Crystal, Space group, Case, Method, Remark, Maximum zone-center phonon frequency (no LO-TO splitting) [1/cm]
B3N2As, "I-4m2, no. 119", under uniaxial strain of +0.75% in the [110] direction, DFT (r2SCAN), without LO-TO splitting, 1004